{"formula": "α-cristobalite SiO2(101) slab bearing 4.9 single silanols (≡Si-OH) per square nanometer of surface", "case": "band of the Si-O stretch of OH bonded to Si (mixed with the bend of OH bonded to Si; motion of the slab's own bonds; 5 modes per cell) at the reacting site after the step Ta-O-H* + HfCl4 → Ta-O-HfCl3* + HCl (earlier: TaCl5 binds at O-H and loses Cl as HCl, then H2O replaces the grafted group's Cl with OH, releasing HCl (four times)), 1.6 nm² supercell", "xc": "PBEsol", "remark": "the product may have lower forms", "⟨d⟩ of the stretching bonds [Å]": 1.630}
{"formula": "β-Si3N4(0001) (NH2: 6.0 nm⁻², NH: 6.0 nm⁻²)", "case": "band of the antisymmetric N-H stretch of weakly hydrogen-bonded NH2 bonded to Hf and Si (the lower in wavenumber of 2 such; one mode per cell) at the reacting site after the step N-H* + N-Hf(NH2)3* → (N)2Hf(NH2)2* + NH3 (earlier: HfCl4 binds at N-H and loses Cl as HCl, then NH3 replaces the grafted group's Cl with NH2, releasing HCl (three times)), 1.5 nm² supercell", "xc": "r2SCAN+rVV10", "remark": "the product may have lower forms", "⟨d⟩ of the stretching bonds [Å]": 1.019, "Cartesian IFC between the bonded atoms in the bond direction [eV/Å²]": 39.3, "hydrogen-bonded H···N separation [Å]": 2.25}